TiNi3Al5 in Imm2, no. 44 by SevenNet-l3i5 (machine-learned potential) => G_H 26.00 GPa, Hill-averaged Young's modulus 71.92 GPa, Poisson's ratio ν_H in the Hill approximation 0.383, longitudinal wave speed c_L in a polycrystal 5.663 km/s, transverse elastic wave velocity in the polycrystal 2.467 km/s, elastic-constant Debye temperature T_D 332.7 K